Computed values

r²SCAN+SOC gives the (11-20) Ga4AlP3As2 surface in #160 (7.8 Å thick layer) (remark: doubtful: it includes the strain energy of another functional's geometry) a surface energy γ of 0.83 J m⁻².

GGA-PBEsol predicts that the (001) surface of Sc2Ge in P4/nmm (22.3 Å film) has a surface energy γ of 1.03 J m⁻².

GGA-PBEsol predicts that the (010) surface plane of CdZn4Te5 (cadmium zinc telluride) in #8 (8.7 Å thick layer) has a surface energy γ of 0.30 J m⁻².

r²SCAN predicts that the (101) surface plane of YRuSb2 (yttrium ruthenium antimonide) in #129 (11.8 Å thick layer) has a surface energy γ of 0.99 J m⁻².

HSE predicts that the (010) surface plane of CaNbBi2O8 (calcium niobium bismuth oxide) in #65 (10.7 Å thick layer) (remark: doubtful: it includes the strain energy of another functional's geometry) has a surface energy γ of 0.49 J m⁻².

HSE predicts that the (11-20) surface plane of NiAgAl3 intermetallic in #160 (4.2 Å thick layer) (remark: doubtful: it includes the strain energy of another functional's geometry) has a surface energy γ of 1.16 J m⁻².

PET-OMAD-S (machine-learned potential) predicts that the (100) Hf4ZrC2N3 surface in #12 (14.0 Å thick layer) has a surface energy γ of 3.05 J m⁻².

GGA-PBEsol predicts that the (311) surface plane of CrRh3 intermetallic in #221 (6.8 Å thick layer) has a surface energy γ of 2.98 J m⁻².

OFR2 predicts that the (110) surface of Pd8Au2Te in C2/m (7.8 Å film) (remark: doubtful: it includes the strain energy of another functional's geometry) has a surface energy γ of 1.54 J m⁻².

GGA-PBEsol predicts that the (010) orthorhombic dichromium boride surface (7.3 Å thick layer) has a surface energy γ of 3.96 J m⁻².

r²SCAN+SOC predicts that the (001) surface plane of Sr5Ga2 intermetallic in #15 (8.1 Å thick layer) (remark: doubtful: it includes the strain energy of another functional's geometry) has a surface energy γ of 0.57 J m⁻².

GGA-PBEsol predicts that the (001) surface of InGa2AlO6 in C2/c (10.4 Å film) has a surface energy γ of 1.39 J m⁻².

HSE gives the (110) surface plane of AgMnBr3 (silver manganese bromide) in #12 (11.5 Å thick layer) a surface energy γ of 0.10 J m⁻².

PET-OMat-S (machine-learned potential) gives the (001) surface plane of FePt2 intermetallic in #141 (5.7 Å thick layer) a surface energy γ of 2.26 J m⁻².

r²SCAN+SOC predicts that the (001) surface plane of Ag4ZnIn2 intermetallic in #12 (14.6 Å thick layer) (remark: doubtful: it includes the strain energy of another functional's geometry) has a surface energy γ of 0.61 J m⁻².

HSE12s+SOC predicts that the (110) surface plane of Ti2RuAu intermetallic in #123 (8.6 Å thick layer) (remark: doubtful: it includes the strain energy of another functional's geometry) has a surface energy γ of 1.88 J m⁻².

vdW-DF-cx predicts that the (010) surface of TaWSi in Ima2 (12.0 Å film) (remark: doubtful: it includes the strain energy of another functional's geometry) has a surface energy γ of 3.47 J m⁻².

GGA-PBEsol predicts that the (001) surface plane of Pd3Ag2S (palladium silver sulfide) in #213 (7.2 Å thick layer) has a surface energy γ of 1.12 J m⁻².

optPBE-vdW gives the (100) surface plane of Mn2Pd3Au6 intermetallic in #12 (8.6 Å thick layer) (remark: doubtful: it includes the strain energy of another functional's geometry) a surface energy γ of 1.33 J m⁻².

GGA-PBEsol predicts that the (11-20) surface plane of Sr2CaAg3 intermetallic in #164 (8.0 Å thick layer) has a surface energy γ of 0.59 J m⁻².

HSE gives the (001) surface plane of Ba8Au2P (barium gold phosphide) in #12 (14.8 Å thick layer) (remark: doubtful: it includes the strain energy of another functional's geometry) a surface energy γ of 0.32 J m⁻².

TM gives the (010) surface of SrTiO3 in P21/m (5.8 Å film) (remark: doubtful: it includes the strain energy of another functional's geometry) a surface energy γ of 0.93 J m⁻².

r²SCAN+SOC predicts that the (010) surface plane of NbRu4CuAl4 intermetallic in #38 (8.4 Å thick layer) (remark: doubtful: it includes the strain energy of another functional's geometry) has a surface energy γ of 2.24 J m⁻².

PET-OMat-S (machine-learned potential) gives the (100) surface plane of ScRuPtSn intermetallic in #119 (6.4 Å thick layer) a surface energy γ of 1.41 J m⁻².